formula, space group, case, method, remark, result
Hf4GeC2P, P-6m2, "(11-20) surface, 5.0 Å film", DFT (r2SCAN), -, mean distance to the nearest neighbour 2.296 Å; distance between the film's outermost nuclei 3.973 Å; shortest distance between two atoms 2.138 Å
IrCo3Te8, C2/m, "sheet, 1 layer", r²SCAN+rVV10, -, mean distance to the nearest neighbour 2.553 Å; height between the outermost atoms 2.981 Å; lattice constant a 7.275 Å
rhombohedral Mn2Fe2Co (11-20), R3m, 7.3 Å film, DFT (PBEsol), doubtful, mean distance to the nearest neighbour 2.371 Å; distance between the film's outermost nuclei 6.249 Å; shortest distance between two atoms 2.342 Å
tetragonal FeNi5Ga2 (100), I4/mmm, 5.5 Å film, DFT (PBEsol), -, mean distance to the nearest neighbour 2.394 Å; distance between the film's outermost nuclei 4.270 Å; shortest distance between two atoms 2.355 Å
trigonal Ta2CN (11-20), P3m1, 4.8 Å film, DFT (r2SCAN), -, mean distance to the nearest neighbour 2.019 Å; distance between the film's outermost nuclei 3.491 Å; shortest distance between two atoms 2.004 Å
RuPt3, P4/mmm, "(110) surface, 3.9 Å film", DFT (r2SCAN), -, mean distance to the nearest neighbour 2.583 Å; distance between the film's outermost nuclei 1.924 Å; shortest distance between two atoms 2.427 Å
monoclinic Ag2CdSiS3Te (010), Cm, 7.9 Å film, hybrid DFT (HSE06), -, mean distance to the nearest neighbour 2.318 Å; distance between the film's outermost nuclei 7.711 Å; shortest distance between two atoms 2.060 Å
Cs2PdTe2, Immm, "(100) surface, 6.1 Å film", DFT (r2SCAN), -, mean distance to the nearest neighbour 3.064 Å; distance between the film's outermost nuclei 4.771 Å; shortest distance between two atoms 2.591 Å
Y3Ru2In, P4/mmm, "(110) surface, 9.7 Å film", DFT (r2SCAN), -, mean distance to the nearest neighbour 2.903 Å; distance between the film's outermost nuclei 7.596 Å; shortest distance between two atoms 2.734 Å
CaZn3Ga, I4mm, "(100) surface, 4.2 Å film", DFT (r2SCAN), -, mean distance to the nearest neighbour 2.582 Å; distance between the film's outermost nuclei 2.725 Å; shortest distance between two atoms 2.455 Å
monoclinic Nb2Sn3S10, C2/m, "2D sheet, 2 layers", r²SCAN+D3(BJ), -, mean distance to the nearest neighbour 2.468 Å; height between the outermost atoms 8.989 Å; mean spacing of the layers 5.822 Å
monoclinic Ge3S2I2, C2/m, "2D sheet, 1 layer", r²SCAN+rVV10, -, mean distance to the nearest neighbour 2.577 Å; height between the outermost atoms 5.558 Å; lattice constant a 4.001 Å; lattice constant b 12.40 Å
trigonal Ni2AgAl3 (11-20), P3m1, 6.9 Å film, DFT (r2SCAN), -, mean distance to the nearest neighbour 2.416 Å; distance between the film's outermost nuclei 5.723 Å; shortest distance between two atoms 2.299 Å
tetragonal PdAgZn2 (110), P4/mmm, 4.0 Å film, DFT (PBEsol), -, mean distance to the nearest neighbour 2.622 Å; distance between the film's outermost nuclei 2.069 Å; shortest distance between two atoms 2.576 Å
monoclinic Pt2SSe2Te, P21, "2D sheet, 4 layers", r²SCAN+rVV10, -, mean distance to the nearest neighbour 2.381 Å; height between the outermost atoms 14.90 Å; mean spacing of the layers 4.347 Å
hexagonal TaZn3 (0001), P63/mmc, 6.7 Å film, DFT (r2SCAN), -, mean distance to the nearest neighbour 2.690 Å; distance between the film's outermost nuclei 4.614 Å; shortest distance between two atoms 2.671 Å
FeCo5Zn2, I4/mmm, "(100) surface, 9.8 Å film", DFT (PBEsol), -, mean distance to the nearest neighbour 2.368 Å; distance between the film's outermost nuclei 8.225 Å; shortest distance between two atoms 2.293 Å
orthorhombic CdHg3ZnTe5 (100), Imm2, 4.5 Å film, hybrid DFT (HSE06), -, mean distance to the nearest neighbour 2.708 Å; distance between the film's outermost nuclei 2.911 Å; shortest distance between two atoms 2.583 Å
TaRuSi, Pnma, "(010) surface, 7.7 Å film", DFT (r2SCAN), -, mean distance to the nearest neighbour 2.451 Å; distance between the film's outermost nuclei 5.912 Å; shortest distance between two atoms 2.343 Å
rhombohedral V2S3 (11-20), R-3c, 8.4 Å film, DFT (r2SCAN), "doubtful: the cells may be in different spin or electronic states, so their differences needn't come from the stated change", mean distance to the nearest neighbour 2.305 Å; distance between the film's outermost nuclei 8.232 Å; shortest distance between two atoms 2.250 Å
hexagonal MnSe (11-20), P63/mmc, 9.4 Å film, DFT (PBEsol), not the ground state, mean distance to the nearest neighbour 2.517 Å; distance between the film's outermost nuclei 7.752 Å; shortest distance between two atoms 2.494 Å
YbPt3, Pm-3m, "(111) surface, 4.7 Å film", DFT (r2SCAN), doubtful, mean distance to the nearest neighbour 2.773 Å; shortest distance between two atoms 2.725 Å
monoclinic Hf3S4SeTe, Cm, "2D sheet, 1 layer", HSE06+D3, -, mean distance to the nearest neighbour 2.575 Å; height between the outermost atoms 3.341 Å; lattice constant a 3.698 Å; lattice constant b 19.17 Å
rhombohedral PtAuAg2 (11-20), R-3m, 5.6 Å film, DFT (r2SCAN), -, mean distance to the nearest neighbour 2.724 Å; distance between the film's outermost nuclei 4.305 Å; shortest distance between two atoms 2.624 Å
tetragonal Mn5FeCo4 (110), P4/mmm, 7.9 Å film, DFT (r2SCAN), -, mean distance to the nearest neighbour 2.437 Å; distance between the film's outermost nuclei 6.280 Å; shortest distance between two atoms 2.420 Å
Zr2InN, -, "(11-20) film, about 10 Å thick (on the ordered crystal's own axes), with Al for the outermost In", DFT (PBEsol), -, mean distance to the nearest neighbour 2.381 Å; height between the outermost atoms 7.989 Å; distance from a replaced site to the nearest atom of the rest of the film 2.955 Å
monoclinic Zr2In (001), C2/m, 20.7 Å film, DFT (r2SCAN), -, mean distance to the nearest neighbour 3.079 Å; distance between the film's outermost nuclei 18.82 Å; shortest distance between two atoms 3.017 Å
hexagonal CsScS2 (11-20), P63/mmc, 5.7 Å film, hybrid DFT (HSE06), -, mean distance to the nearest neighbour 2.708 Å; distance between the film's outermost nuclei 5.318 Å; shortest distance between two atoms 2.413 Å
orthorhombic Ru3CuAl8 (010), Immm, 8.3 Å film, DFT (r2SCAN), -, mean distance to the nearest neighbour 2.537 Å; distance between the film's outermost nuclei 6.776 Å; shortest distance between two atoms 2.482 Å
monoclinic CaIn3Bi2 (001), C2/c, 17.9 Å film, DFT (PBEsol), -, mean distance to the nearest neighbour 3.102 Å; distance between the film's outermost nuclei 16.08 Å; shortest distance between two atoms 2.953 Å
monoclinic Al3PAs2 (100), C2, 5.9 Å film, hybrid DFT (HSE06), -, mean distance to the nearest neighbour 2.373 Å; distance between the film's outermost nuclei 4.521 Å; shortest distance between two atoms 2.325 Å
hexagonal NiO2, P63mc, "2D sheet, 3 layers", HSE06+D3, -, mean distance to the nearest neighbour 1.846 Å; height between the outermost atoms 11.04 Å; mean spacing of the layers 4.586 Å